DFT results

Crystal & Symmetry & System & experimental value & Theory & Calculated band gap [eV] \\
\hline
Ba₂SrZr₃O₉ & Pmm2 & - & - & DFT-PBEsol & 3.19 \\
low-temperature monoclinic BaBiO3 & P21/c & +2% biaxial strain in the (001) plane & - & DFT-HSE06 & 0.65 \\
K2MgCoH6 & P-3m1 & at 10 GPa & - & DFT-HSE06 & 0.00 \\
Pb₃HgS₂Se₂ & R3m & - & - & DFT-HSE06 & 0.90 \\
N-Nb2O5 & C2/m & +2% biaxial strain in the (001) plane & unstrained Nb2O5 (U3O8 type): band gap 3.3 eV & DFT-HSE06 & 2.98 \\
CrPtF₆ & P1̄ & - & - & DFT-PBEsol & 0.50 \\
Na₃BrI₂ & Cm & Cm order with 50% unlike pairs & - & DD-RSH-CAM & 6.45 \\
MgPt₄PdSb & P4/mmm & +0.75% biaxial strain in the (001) plane & - & DFT-HSE06 & 0.00 \\
α-mercuric sulfide & - & at 0.5 GPa & HgS (cinnabar (alpha), P3121) at ambient pressure: band gap 2.1 eV (direct) & DD-r2SCANH & 2.54 \\
Ag₂CdSiS₂Se₂ & C2 & - & - & r2SCANh & 1.70 \\
Ba₂BiO₃F & P4/nmm & - & - & LAK & 1.26 \\
Fe₆InGaB & P6̄ & spins ferromagnetic & - & HISS & 0.00 \\
BaMgPH & P4/nmm & on the lattice of BaMgAsH & - & PBEsol+SOC & 1.44 \\
rubidium hexafluorobromate(V) & R3̄m & - & - & DFT-PBEsol & 3.81 \\
Sc₄SiGeS₂ & P2/m & - & - & HSEsol & 0.00 \\
Sr₅BiPO₂ & Cm & - & - & mBEEF & 1.53 \\